Simulation summary

unmodified molybdenum (110), ordered monolayer of the carboxylic acid C13H23F3O2 (R-COOH → RCOO* + ½ H2, R = 12,12,12-trifluorododecyl), areal density 3.58 nm⁻², 1-molecule supercell
functional: BEEF-vdW on rev-vdW-DF2 geometries
remark: not checked against measurements
WF of the uncoated surface: 4.79 eV

unmodified copper (111), ordered monolayer of the alkyne C12H5F17 (R-C≡CH → RCC* + ½ H2, R = 1H,1H,2H,2H-perfluorodecyl), areal density 3.64 nm⁻², 2-molecule supercell
functional: optB88-vdW on rev-vdW-DF2 geometries
remark: not checked against measurements; noisy by about 0.05 eV
WF of the uncoated surface: 5.06 eV

unmodified gold (111), ordered monolayer of the carboxylic acid C13H26O2 (R-COOH → RCOO* + ½ H2, R = dodecyl), areal density 4.58 nm⁻², 1-molecule supercell
functional: optB88-vdW on rev-vdW-DF2 geometries
remark: not checked against measurements; noisy by about 0.05 eV; without the herringbone reconstruction
WF of the uncoated surface: 5.46 eV

unmodified tungsten (110), ordered monolayer of the carboxylic acid C13H10O2 (R-COOH → RCOO* + ½ H2, R = biphenyl-4-yl), areal density 4.04 nm⁻², 2-molecule supercell
functional: optB88-vdW on rev-vdW-DF2 geometries
remark: not checked against measurements; noisy by about 0.05 eV
WF of the uncoated surface: 5.07 eV

bare Ag(111), ordered monolayer of the thiol C10H5F17S (R-SH → RS* + ½ H2, R = 1H,1H,2H,2H-perfluorodecyl), 3.47 molecules per nm², 1 per cell
functional: r2SCAN+rVV10 on rev-vdW-DF2 geometries
remark: not checked against measurements
WF of the uncoated surface: 4.51 eV